Simulation summary

amorphous-phase InGaZnO₄, Ga atom (bonded to 4 O; 3.70 Å from the defect) at interstitial H (charge -1; as H on metal; nearest metals Zn at 1.6 Å, Zn at 1.7 Å, In at 3.2 Å, In at 3.2 Å and Ga at 3.3 Å) by HSE06 on r2SCAN geometries (remark: such values missed their lab check; a learned potential made the glass; usually not the lowest form at this charge) -> ⁷¹Ga quadrupolar coupling constant C_Q 23.9 MHz
amorphous SiO₂ surface bearing 4.1 OH groups per nm², methoxytrimethylsilane adsorbed, simulation cell cross-section 1.45 nm² by r2SCAN+rVV10 (remark: one patch of a glass that a learned potential made; the slab has a lower form) -> difference in cell dipole moment, after minus before adsorption (positive if its positive end points outward) 0.06 e Å, shift in the adsorption energy due to zero-point vibrations 0.06 eV, entropy of adsorption in the harmonic approximation at 250 °C and 1 bar -192 J/(mol K)